Compound & Symmetry & Functional & Surface energy [J m-2] \\
\hline
cubic Sr₃Au₄Al₄(111) surface & I4̄3m, no. 217 & DFT-PBEsol & 0.93 \\
rhombohedral Na₂ReBr₆(011̄5) surface & R3̄, no. 148 & r2SCAN+rVV10 & 0.19 \\